Task: estimate the the study of a defect (r2SCAN+rVV10, against HSE06's band edges) result for a Nᵢ center in beta-arsenic(III) telluride.
Answer: ΔH_f of the defect at E_F = E_VBM + E_g/2 in its most favorable growth limit 2.88 eV and midgap interstitial formation energy E_form relative to the elemental phase 1.85 eV

Task: estimate the the study of a defect (r2SCAN, against HSE06's band edges, with one trapped carrier's self-interaction removed) result for a Ga_Ti center in TiV₂O₇ [Pa3̄].
Answer: ΔH_f of the defect at E_F = E_VBM + E_g/2 in its most favorable growth limit 0.98 eV

Task: estimate the the study of a defect (r2SCAN, against HSE06's band edges) result for a N_O center in ordered Mg₀.₂Zn₀.₈O [P3m1].
Answer: ΔH_f of the defect at E_F = E_VBM + E_g/2 in its most favorable growth limit 2.38 eV

Q: What does the study of a defect (r2SCAN, against HSE06's band edges, with one trapped carrier's self-interaction removed) give for K on Ba's site in Ba5Si2N6 [P212121]?
A: The ΔH_f of the defect at E_F = E_VBM + E_g/2 in its most favorable growth limit is 0.98 eV.

Task: estimate the the study of a defect (r2SCAN+rVV10, against HSE06's band edges) result for interstitial F in In4Te3 [Pnnm].
Answer: ΔH_f of the defect at E_F = E_VBM + E_g/2 in its most favorable growth limit 0.66 eV and midgap interstitial formation energy E_form relative to the elemental phase -3.11 eV

Task: estimate the the study of a defect (r2SCAN, against HSE06's band edges) result for a Liᵢ center in BeCdGe₂As₄ [I4̄].
Answer: ΔH_f of the defect at E_F = E_VBM + E_g/2 in its most favorable growth limit 0.88 eV and midgap interstitial formation energy E_form relative to the elemental phase -0.41 eV

Task: estimate the the study of a defect (r2SCAN, against HSE06's band edges) result for a Hᵢ center in ZnSiO₃ (zinc metasilicate) [Ibam].
Answer: ΔH_f of the defect at E_F = E_VBM + E_g/2 in its most favorable growth limit 0.66 eV

Q: What does the study of a defect (r2SCAN, against HSE06's band edges) give for interstitial Ca in skutterudite CoAs3 [Im-3]?
A: The ΔH_f of the defect at E_F = E_VBM + E_g/2 in its most favorable growth limit is 1.33 eV and the midgap interstitial formation energy E_form relative to the elemental phase is -0.94 eV.

Q: What does the study of a defect (r2SCAN+rVV10, against HSE06's band edges) give for a Zn_Te center in BaTeS₃ [Pnma]?
A: The ΔH_f of the defect at E_F = E_VBM + E_g/2 in its most favorable growth limit is 1.62 eV and the defect formation energy at mid-gap on the lowest-energy site under the most favorable growth conditions is 1.62 eV.

Task: estimate the the study of a defect (r2SCAN+rVV10, against HSE06's band edges, with one trapped carrier's self-interaction removed) result for a Zn_Si center in SiSeS [P2₁/c].
Answer: ΔH_f of the defect at E_F = E_VBM + E_g/2 in its most favorable growth limit 1.65 eV

Q: What does the study of a defect (r2SCAN, against HSE06's band edges) give for a Ni_Ag center in Ag₂HgGeSeS₃ [Cm]?
A: The ΔH_f of the defect at E_F = E_VBM + E_g/2 in its most favorable growth limit is 0.36 eV.

Q: What does the study of a defect (r2SCAN+rVV10, against HSE06's band edges) give for a Cuᵢ center in CuIn₃As₂Se₂ [P4̄m2]?
A: The ΔH_f of the defect at E_F = E_VBM + E_g/2 in its most favorable growth limit is 0.80 eV and the midgap interstitial formation energy E_form relative to the elemental phase is 0.80 eV.

Q: What does the study of a defect (r2SCAN+rVV10, against HSE06's band edges, with one trapped carrier's self-interaction removed) give for a Nᵢ center in In₂AlSb₃ [I4̄m2]?
A: The ΔH_f of the defect at E_F = E_VBM + E_g/2 in its most favorable growth limit is 3.99 eV and the midgap interstitial formation energy E_form relative to the elemental phase is 1.12 eV.

Task: estimate the the study of a defect (r2SCAN+rVV10, against HSE06's band edges) result for a Li_Cd center in Cd₄BeTe₅ [I4̄].
Answer: ΔH_f of the defect at E_F = E_VBM + E_g/2 in its most favorable growth limit -0.02 eV and defect formation energy at mid-gap on the lowest-energy site under the most favorable growth conditions -0.02 eV

Q: What does the study of a defect (r2SCAN, against HSE06's band edges) give for a Co_Si center in Ag₆SiO₄(SO₄) [I4₁/amd]?
A: The ΔH_f of the defect at E_F = E_VBM + E_g/2 in its most favorable growth limit is 1.24 eV and the defect formation energy at mid-gap on the lowest-energy site under the most favorable growth conditions is 1.24 eV.

Task: estimate the the study of a defect (r2SCAN, against HSE06's band edges) result for a Co_Si center in Zn₂SiO₄ (zinc silicate) [Pbca].
Answer: ΔH_f of the defect at E_F = E_VBM + E_g/2 in its most favorable growth limit 2.05 eV

Task: estimate the the study of a defect (r2SCAN, against HSE06's band edges) result for interstitial Be in wurtzite BeO [P63mc].
Answer: ΔH_f of the defect at E_F = E_VBM + E_g/2 in its most favorable growth limit 4.73 eV and midgap interstitial formation energy E_form relative to the elemental phase 4.73 eV

Task: estimate the the study of a defect (r2SCAN, against HSE06's band edges) result for Cu on Zn's site in BeZnSi2As4 [I-4].
Answer: ΔH_f of the defect at E_F = E_VBM + E_g/2 in its most favorable growth limit 0.01 eV and defect formation energy at mid-gap on the lowest-energy site under the most favorable growth conditions 0.01 eV

Task: estimate the the study of a defect (r2SCAN, against HSE06's band edges) result for a Nᵢ center in LaY₃O₆ [Ia3̄].
Answer: ΔH_f of the defect at E_F = E_VBM + E_g/2 in its most favorable growth limit 4.74 eV and midgap interstitial formation energy E_form relative to the elemental phase 3.71 eV

Q: What does the study of a defect (r2SCAN, against HSE06's band edges) give for a Hᵢ center in Sc₃RhO₆ [R3̄]?
A: The ΔH_f of the defect at E_F = E_VBM + E_g/2 in its most favorable growth limit is 2.02 eV.

Q: What does the study of a defect (r2SCAN+rVV10, against HSE06's band edges) give for a B_In center in wurtzite indium(III) antimonide [P6₃mc]?
A: The ΔH_f of the defect at E_F = E_VBM + E_g/2 in its most favorable growth limit is 1.83 eV.

Q: What does the study of a defect (r2SCAN, against HSE06's band edges, with one trapped carrier's self-interaction removed) give for a Be_Ga center in monoclinic gallia?
A: The ΔH_f of the defect at E_F = E_VBM + E_g/2 in its most favorable growth limit is 1.29 eV.

Task: estimate the the study of a defect (r2SCAN, against HSE06's band edges, with one trapped carrier's self-interaction removed) result for As on Si's site in Be2GeSiN4 [I-4].
Answer: ΔH_f of the defect at E_F = E_VBM + E_g/2 in its most favorable growth limit 1.59 eV

Task: estimate the the study of a defect (r2SCAN+rVV10, against HSE06's band edges, with one trapped carrier's self-interaction removed) result for an Ag_Mg center in ordered Mg₀.₅Cd₀.₅Te [P4̄m2].
Answer: ΔH_f of the defect at E_F = E_VBM + E_g/2 in its most favorable growth limit 0.33 eV

Task: estimate the the study of a defect (r2SCAN+rVV10, against HSE06's band edges) result for a Tl_Ge center in ordered Sn₀.₅Ge₀.₅Te [Pm].
Answer: ΔH_f of the defect at E_F = E_VBM + E_g/2 in its most favorable growth limit -0.56 eV and defect formation energy at mid-gap on the lowest-energy site under the most favorable growth conditions -0.56 eV

Task: estimate the the study of a defect (r2SCAN, against HSE06's band edges) result for an Al_Ge center in orthoenstatite-type magnesium metagermanate.
Answer: ΔH_f of the defect at E_F = E_VBM + E_g/2 in its most favorable growth limit 0.90 eV

Q: What does the study of a defect (r2SCAN, against HSE06's band edges, with one trapped carrier's self-interaction removed) give for a Znᵢ center in Ca₅Ga₆O₁₄ [Cmc2₁]?
A: The ΔH_f of the defect at E_F = E_VBM + E_g/2 in its most favorable growth limit is -0.07 eV and the midgap interstitial formation energy E_form relative to the elemental phase is -0.07 eV.

Task: estimate the the study of a defect (r2SCAN+rVV10, against HSE06's band edges) result for a Tl_Zn center in ordered Cd₀.₂Zn₀.₈Te [P3m1].
Answer: ΔH_f of the defect at E_F = E_VBM + E_g/2 in its most favorable growth limit 0.85 eV

Task: estimate the the study of a defect (r2SCAN, against HSE06's band edges) result for Ni on Ge's site in Ge3Si13 [P1].
Answer: ΔH_f of the defect at E_F = E_VBM + E_g/2 in its most favorable growth limit 2.68 eV

Q: What does the study of a defect (r2SCAN, against HSE06's band edges) give for a Na_Hg center in AgHg₂BS₄ [Pmn2₁]?
A: The ΔH_f of the defect at E_F = E_VBM + E_g/2 in its most favorable growth limit is 0.70 eV.

Q: What does the study of a defect (r2SCAN, against HSE06's band edges) give for Ni on Ge's site in BeGeAsP [Cc]?
A: The ΔH_f of the defect at E_F = E_VBM + E_g/2 in its most favorable growth limit is 1.64 eV.

Q: What does the study of a defect (r2SCAN+rVV10, against HSE06's band edges, with one trapped carrier's self-interaction removed) give for Na on Hg's site in HgCd3S4 [P-43m]?
A: The ΔH_f of the defect at E_F = E_VBM + E_g/2 in its most favorable growth limit is 0.72 eV.